diamond cubic Si, zinc–cobalt complex (Zn(Si)–Coᵢ), charge 0, spin 1/2, about Cs symmetry, nucleus: Si with 4 Si at 2.36 to 2.39 Å and 1 Co at 2.81 Å, 2.81 Å from the atom with the most spin, mean of 2 alike by HSE06 (remark: the ground state is unsure; may be spin-contaminated; the isotropic part lacks core polarization) => principal ²⁹Si hyperfine value (smallest in size) -17.9 MHz, principal ²⁹Si hyperfine value (middle in size) -22.0 MHz, principal ²⁹Si hyperfine value (largest in size) -25.6 MHz
alpha-quartz SiO2 (P3221), N on O's site next to Zr on Si's site, charge +2, spin 1/2, about C1 symmetry, nucleus: Si with 3 O at 1.58 to 1.69 Å and 1 N at 1.79 Å, 1.79 Å from the atom with the most spin by HSE06 (remark: the isotropic part lacks core polarization) => principal ²⁹Si hyperfine value (smallest in size) 11.5 MHz, principal ²⁹Si hyperfine value (middle in size) 15.8 MHz, principal ²⁹Si hyperfine value (largest in size) 16.9 MHz
HfSiO4 (I41/amd), B on Si's site next to Si on Hf's site, charge 0, spin 1/2, about C1 symmetry, nucleus: Si with 5 O at 1.68 to 1.86 Å, part of the defect, 1.68 Å from the atom with the most spin by HSE06 (remark: a lower, rearranged state exists; the isotropic part lacks core polarization) => principal ²⁹Si hyperfine value (smallest in size) 38.3 MHz, principal ²⁹Si hyperfine value (middle in size) 39.3 MHz, principal ²⁹Si hyperfine value (largest in size) 41.7 MHz
beta-Si3N4 (P63/m), Nb on Si's site, charge 0, spin 1/2, about Cs symmetry, nucleus: Si with 4 N at 1.69 to 1.74 Å, 3.03 Å from the atom with the most spin, mean of 2 alike by HSE06 (remark: the isotropic part lacks core polarization) => principal ²⁹Si hyperfine value (smallest in size) -31.4 MHz, principal ²⁹Si hyperfine value (middle in size) -31.8 MHz, principal ²⁹Si hyperfine value (largest in size) -38.4 MHz
BN (F4̄3m), silicon–vacancy complex (Si(B)–Vac(N)), charge -1, spin 1/2, about C1 symmetry, nucleus: Si with 3 N at 1.89 to 1.97 Å and 3 B at 2.00 to 2.14 Å, part of the defect, 2.14 Å from the atom with the most spin by HSE06 (remark: the isotropic part lacks core polarization) => principal ²⁹Si hyperfine value (smallest in size) -17.3 MHz, principal ²⁹Si hyperfine value (middle in size) 72.7 MHz, principal ²⁹Si hyperfine value (largest in size) 75.7 MHz
4H-SiC (P6₃mc), mercury substituting for silicon (Hg(Si)), 4H polytype, charge +1, spin 3/2, on the hexagonal site of Si, about C3v symmetry, nucleus: Si with 4 C at 1.86 to 1.88 Å, 1.86 Å from the atom with the most spin, mean of 3 alike, the lower in isotropic coupling's size of 2 such by HSE06 (remark: the isotropic part lacks core polarization) => principal ²⁹Si hyperfine value (smallest in size) 5.73 MHz, principal ²⁹Si hyperfine value (middle in size) 6.35 MHz, principal ²⁹Si hyperfine value (largest in size) 6.53 MHz
bixbyite In₂O₃, molybdenum–silicon complex (Mo(In)–Si(In)), charge +2, spin 1, on the In site with 6 O at a mean 2.19 Å and the In site with 6 O at a mean 2.19 Å, about C1 symmetry, nucleus: Si with 4 O at 1.68 to 1.70 Å, part of the defect, 3.38 Å from the atom with the most spin by HSE06 (remark: the isotropic part lacks core polarization) => principal ²⁹Si hyperfine value (smallest in size) -1.82 MHz, principal ²⁹Si hyperfine value (middle in size) -1.97 MHz, principal ²⁹Si hyperfine value (largest in size) -3.20 MHz
monoclinic HfO₂ (P2₁/c), silicon–copper complex (Si(Hf)–Cuᵢ), charge 0, spin 1/2, about C1 symmetry, nucleus: Si with 3 O at 1.64 to 1.67 Å, 1 Cu at 2.16 Å and 1 Hf at 2.85 Å, part of the defect, 2.16 Å from the atom with the most spin by HSE06 (remark: the isotropic part lacks core polarization) => principal ²⁹Si hyperfine value (smallest in size) -769 MHz, principal ²⁹Si hyperfine value (middle in size) -770 MHz, principal ²⁹Si hyperfine value (largest in size) -872 MHz
Si₂N₂O (Cmc2₁), carbon–nitrogen complex (C(N)–N(O)), charge -1, spin 1/2, about C1 symmetry, nucleus: Si with 3 N at 1.62 to 1.76 Å and 1 C at 1.82 Å, 1.82 Å from the atom with the most spin by HSE06 (remark: the isotropic part lacks core polarization) => principal ²⁹Si hyperfine value (smallest in size) 24.8 MHz, principal ²⁹Si hyperfine value (middle in size) 25.6 MHz, principal ²⁹Si hyperfine value (largest in size) 27.2 MHz
hexagonal La2O3 (P-3m1), N on O's site next to Si on La's site, charge +1, spin 1/2, on the O site with 6 La at a mean 2.73 Å, about Cs symmetry, nucleus: Si with 4 O at 1.65 to 1.68 Å, part of the defect, 3.62 Å from the atom with the most spin by HSE06 (remark: this charge is never the stable one; the isotropic part lacks core polarization) => principal ²⁹Si hyperfine value (smallest in size) 0.13 MHz, principal ²⁹Si hyperfine value (middle in size) 1.18 MHz, principal ²⁹Si hyperfine value (largest in size) 1.27 MHz
cubic Y₂O₃, calcium–silicon complex (Ca(Y)–Si(Y)), charge -1, spin 1/2, on the Y site with 6 O at a mean 2.28 Å and the Y site with 6 O at a mean 2.28 Å, about C1 symmetry, nucleus: Si with 4 O at 1.66 to 1.70 Å, part of the defect, 3.75 Å from the atom with the most spin by HSE06 (remark: this charge is never the stable one; the isotropic part lacks core polarization) => principal ²⁹Si hyperfine value (smallest in size) -19.3 MHz, principal ²⁹Si hyperfine value (middle in size) -19.5 MHz, principal ²⁹Si hyperfine value (largest in size) -21.5 MHz